First-principles data

Formula; Case; Functional; Remark; Result
amorphous Si3N4 surface with 4.3 NH2 nm⁻² and 4.3 NH nm⁻²; "reaction [CHO2]* + HfCl4 → Cl* + [CHO2]HfCl3 at a full inhibitor layer of HCOOH (bound by HCOOH + NH2* → CHO2* + NH3; 4.3 per nm²), less one molecule per cell,, 1.16 nm² supercell, gas pressure 10 Pa"; transition-state theory on r2SCAN+rVV10; "not checked against measurements; its edge-sharing tetrahedra may be unusually reactive; one patch of a glass that a learned potential made; the slab has a lower form; with estimated vibrations"; "Arrhenius activation energy for product desorption into the gas phase at 250 °C 1.15 eV; base-10 logarithm of the Arrhenius A factor for release of the gaseous product from the surface, in s⁻¹, at 250 °C 18.8; log10 of the desorption rate constant of the gaseous product in s⁻¹ at 250 °C 7.8"
methylated amorphous SiO2 with 2.8 × 10¹⁴ Si-CH3/cm² and 1.4 × 10¹⁴ OH/cm² (SiOCH model); "reaction O-H* + Ru(EtCp)(NC4H4) → O-Ru(EtCp)* + pyrrole (Ru(EtCp)(NC4H4) = (ethylcyclopentadienyl)(pyrrolyl)ruthenium) at a full inhibitor layer of bis(dimethylamino)dimethylsilane (bound by SiMe2(NMe2)2 + H* → SiC4H12N* + C2H7N; 0.7 per nm²), 1.45 nm² supercell, gas pressure 10 Pa"; transition-state theory on optB88-vdW//r2SCAN+rVV10; "not checked against measurements; one patch of a glass that a learned potential made; the slab may have a lower form; with estimated vibrations"; "Arrhenius activation energy for product desorption into the gas phase at 250 °C 0.79 eV; log10 of the desorption rate constant of the gaseous product in s⁻¹ at 250 °C 9.8"